- trigonal MoTiSi2C4 in No. 156, under an applied pressure of 4 GPa: HSE06 volume 11 Å³/atom
- rhombohedral HfHgN2 in No. 166: PET-OMat-S (machine-learned potential) volume 15 Å³/atom
- tetragonal Ag2ZrSr in No. 123: PBEsol bulk modulus 62 GPa
- In3BN3P in P3m1: PBEsol lowest optical phonon at the zone centre (negative if imaginary) 57.38 cm⁻¹